First-principles data

At the DFT-HSE06 level, an indium-site vacancy in bixbyite indium oxide in No. 206 (charge -2, spin 1/2, on the In site with 6 O at a mean 2.19 Å, about C1 symmetry, nucleus: In with 6 O at 2.09 to 2.28 Å, 4.91 Å from the atom with the most spin) (remark: this charge is never the stable one; the isotropic part lacks core polarization) shows a principal ¹¹⁵In hyperfine value (smallest in size) of -18.9 MHz, a principal ¹¹⁵In hyperfine value (middle in size) of -20.6 MHz and a principal ¹¹⁵In hyperfine value (largest in size) of -20.6 MHz. According to DFT-HSE06, F on O's site next to Li on Zn's site in InGaZnO4 in P2/m (Ga and Zn ordered in rows, charge +1, spin 1/2, on the O site with 3 In and 1 Zn at a mean 2.12 Å, about Cs symmetry, nucleus: In with 6 O at 2.14 to 2.24 Å, 4.58 Å from the atom with the most spin, mean of 2 alike) (remark: the isotropic part lacks core polarization) has a principal ¹¹⁵In hyperfine value (smallest in size) of -15.5 MHz, a principal ¹¹⁵In hyperfine value (middle in size) of -16.7 MHz and a principal ¹¹⁵In hyperfine value (largest in size) of -16.8 MHz.